Simulation summary

According to r²SCAN+rVV10, the reaction Na-O + HF → Na-F + H-O of one molecule with one Na-O bond in Na₂Si₂O₅ glass (representative site with a 2.23 Å Na–O bond, target Na bound to 5 O, leaving O bound to 1 Si and 3 Na inclined at 97°, 97° and 134° to the bond, post-reaction) (remark: a learned potential made the glass; other bonds change too; the molecule falls apart with no barrier; the attacked bond doesn't fully break) has a net Bader charge of the sodium atom under attack of 0.87 e, a partial charge (Bader) on the leaving O of -1.55 e, a Bader effective charge of the F atom originating from the molecule of -0.83 e and a Bader effective charge of the H atom that undergoes transfer of 0.67 e.